DFT results

(001)-oriented Sr2CuO4 surface [I4/mmm], 12.2 Å slab by DFT (PBEsol) -> work function φ 3.81 eV
Li4MgHg2Ge [R3m], neutral lithium antisite on the mercury site (14-fold site), 32-atom supercell, referenced to the pure elements by SevenNet-0 (machine-learned potential) -> defect formation energy -0.11 eV
Ge3N4 [P31c], S substituting for N (site 3 of 4), 1 in 16 by DFT (PBEsol) -> net spin magnetic moment per cell 0.926 μB, largest local magnetic moment (spin contribution) 0.125 μB
(110)-oriented antifluorite potassium hexachloroplatinate surface, 13.7 Å slab by PBE0@PBE -> conduction band minimum below the vacuum level 4.54 eV
Mn3Fe3Ge2 [Amm2], Co substituting for Mn (site 1 of 2), 8.33% Co by DFT (PBE) -> unit-cell edge length a 4.163 Å, b-axis lattice constant 5.152 Å, c-axis length 8.929 Å, ⟨d_NN⟩ (dopant site, 12-fold coordination) 2.560 Å, relative variation of the volume per atom 0.046 %
Mg2GaAl3O8 [C2/m], indium-on-magnesium substitution, site fraction 1/4 by LAK (remark: doubtful: it includes the strain energy of another functional's geometry) -> substitution energy E_sub 6.53 eV
Sr2HfTiO6 [I4/m] by DFT (PBE) -> static dielectric constant ε_0 75.6 [expt.: SrHf0.5Ti0.5O3 (alloy): static permittivity = 62.8 (epitaxial film, grown at 750 °C)]
Co2NiSi6 [C2/m], platinum-on-nickel substitution, site fraction 1/4 by DFT (PBE) -> unit-cell edge length a 5.396 Å, b-axis lattice constant 5.392 Å, c-axis length 8.583 Å, ⟨d_NN⟩ (dopant site, 8-fold coordination) 2.469 Å, relative variation of the volume per atom 1.840 %
Cd2HgZn2S5 [R3m] by DFT (PBE) -> C13 38.96 GPa, C33 106.4 GPa, C44 17.96 GPa, ν_VRH 0.339, polycrystalline longitudinal sound velocity 4.119 km s⁻¹, polycrystalline shear wave velocity 2.031 km s⁻¹
(101)-oriented BaMn2P2 surface [I4/mmm], 7.2 Å slab by DFT (PBEsol) -> specific surface energy 1.39 J/m²
alpha-lithium aluminate by DFT (PBE) -> C44 57.65 GPa
HfTi2C3 [P-3m1], (10-10) surface, 5.5 Å film by r2SCAN meta-GGA -> work function φ 4.27 eV
24R-silicon carbide, nitrogen-on-carbon substitution (site 5 of 8), doped with 4.17% nitrogen by DFT (PBEsol) -> unit-cell edge length a 3.077 Å, c-axis length 60.30 Å, ⟨d_NN⟩ (dopant site, 4-fold coordination) 1.908 Å, relative variation of the volume per atom -0.484 %
NiAs-type PtSb [P63/mmc], (11-20) surface, 10.6 Å film by DFT (PBE) -> D(E) averaged from about 0.2 eV below to about 0.2 eV above E_F 0.537 states/eV per atom
HfTiC2 [R-3m], O substituting for C, 1 in 14 by LAK -> D(E) averaged from about 0.4 eV below to about 0.4 eV above E_F 0.137 states/eV per atom
Ti4CSe [F222] by SCAN -> mean atomic volume 16.5 A^3/atom
Zn2TeSe [P-4m2], S substituting for Te, 1 in 8 by DFT (PBE) -> unit-cell edge length a 4.184 Å, c-axis length 5.903 Å, ⟨d_NN⟩ (dopant site, 4-fold coordination) 2.400 Å, relative variation of the volume per atom -2.373 %
(11-20)-oriented TaNb2P3 surface [P-6m2], 5.0 Å slab by DFT (PBE) -> nearest-neighbor distance averaged over all atoms 2.499 Å, distance between the top and bottom atomic planes of the slab 3.700 Å, closest atom–atom distance 2.477 Å
LiAg3 [Imm2] by DFT (PBE) -> mean atomic volume 17.3 A^3/atom
(100)-oriented HfSnO4 surface [Cmmm], 6.7 Å slab by SevenNet-l3i5 (machine-learned potential) -> specific surface energy 0.75 J/m²
ZrVCoSi2 [I-4m2] by PW91 -> D(E) averaged from about 0.4 eV below to about 0.4 eV above E_F 0.813 states/eV per atom, spin polarization near the Fermi level 15.58 %, largest local magnetic moment (spin contribution) 0.893 μB
Ge3Sn2SiN8 [Pm] by MACE-MPA-0 (machine-learned potential) -> K_0 133 GPa
Ga3AlSb4 [Cm] by SevenNet-l3i5+D3(BJ) (machine-learned potential) -> heat of formation -0.09 eV atom⁻¹
SnPb2GeSe2S2 [Pm] by SevenNet-0 (machine-learned potential) -> heat of formation -0.45 eV atom⁻¹